First-principles data

Compound	Symmetry	Case	Method	Remark	Result
monoclinic HfO2	P21/c	vanadium (V, which isn't a vacancy) on Hf's site, net spin 2 μB at charge -1 and 3 μB at charge -2	DD-r2SCAN	such values missed their lab check	photon energy of vertical emission on electron capture at charge -1, if radiative 0.45 eV; vertical electron photoionization energy of the defect in charge state -2 2.75 eV
amorphous SiO2 surface with OH at an areal density of 4.1 nm⁻²	-	C atom (in C7H11NZr; bonded to H, 2 C and Zr; one of 5 alike) of the adsorbed product of the step O-H* + O-Zr(C5H5)(NMe2)2* → (O)2Zr(C5H5)(NMe2)* + HNMe2 (earlier: ZrCp(NMe2)3 binds at O-H and loses NMe2 as HNMe2), coverage 0.69 per nm²	r2SCAN+rVV10	one small patch, and a learned potential made the glass; the surface is metastable, as it has a lower form; the product may have lower forms	bonded C–H distance 1.08 angstrom; lower end of the C–C bond-length range 1.41 angstrom; longest C–C bond length 1.42 angstrom; bonded C–Zr distance 2.54 angstrom; height along the surface normal, measured from the adsorbate-free slab's topmost heavy atom 3.0 angstrom